harmonic transition-state theory on RPBE//rev-vdW-DF2 predicts that the reaction Ir(MeCp)(chd)* → Ir(cyclo[C(CH2)CHCHCHCH])(chd)* + H* on Ir(111) precovered with 5.6 NH per nm² (1.61 nm² cell, chd: 1,3-cyclohexadiene) (remark: the layer has a lower arrangement that the search missed; the barrier may be too high, as the path starts above the reactants' lowest state; the search may have missed a lower arrangement of the layer; may be too fast, as any rise to the separated fragments isn't counted) has a log10 of the reaction probability per collision from the gas (300 °C, if the layer doesn't block it) of -19.5. harmonic transition-state theory on optB88-vdW//rev-vdW-DF2 predicts that the decomposition of surface-bound HCOOH to surface-bound COOH and H on Rh(111) with 6.0 coadsorbed Cl atoms per nm² (1.01 nm² cell) (remark: the same calculation in rev-vdW-DF2 missed its lab check on clean surfaces' barriers; any barrier to entering the layer is left out) has a log10 of the reaction probability per collision from the gas (300 °C, if the layer doesn't block it) of -2.7. harmonic transition-state theory on rev-vdW-DF2 gives the reaction Mo(CH2CHCH2)Cp(CO)2* → MoCp(CO)2* + CH2CHCH2* on Mo(110) precovered with 4.6 H per nm² (1.75 nm² cell) (remark: this method missed its lab check on clean surfaces' barriers; only an estimate, as no saddle converged; may be too fast, as any rise to the separated fragments isn't counted) a log10 of the reaction probability per collision from the gas (300 °C, if the layer doesn't block it) of 0.0. harmonic transition-state theory on RPBE//rev-vdW-DF2 gives HCOOH* dissociation into HCO* and OH* on Ru(0001) with 9.8 preadsorbed CO per nm² (1.02 nm² cell) (remark: the barrier may be too high, as the path starts above the reactants' lowest state; any barrier to entering the layer is left out) a log10 of the reaction probability per collision from the gas (300 °C, if the layer doesn't block it) of -18.1. harmonic transition-state theory on r2SCAN+rVV10//rev-vdW-DF2 gives the reaction Cu(hfac)2* → Cu(hfac)* + hfac* on Al-terminated θ-CuAl2(001) precovered with 0.5 hfac per nm² (1.83 nm² cell, hfac: hexafluoroacetylacetonate) (remark: the same calculation in rev-vdW-DF2 missed its lab check on clean surfaces' barriers; the surface itself rearranges; no saddle was found on the path; may be too fast, as any rise to the separated fragments isn't counted) a log10 of the reaction probability per collision from the gas (300 °C, if the layer doesn't block it) of 0.0. harmonic transition-state theory on optB88-vdW//rev-vdW-DF2 gives hydrogen transfer to the surface (Si$_3$H$_8$* → SiH$_3$SiH$_2$SiH$_2$* + H*) on tetragonal MoSi$_2$(112) with Si termination and an initial Si adatom density of 16.9 nm⁻² (1.24 nm² cell) (remark: the same calculation in rev-vdW-DF2 missed its lab check on clean surfaces' barriers; the layer has a lower arrangement that the search missed; the surface itself rearranges; counts from the reactant's rearranged layer) a log10 of the reaction probability per collision from the gas (300 °C) of -3.3.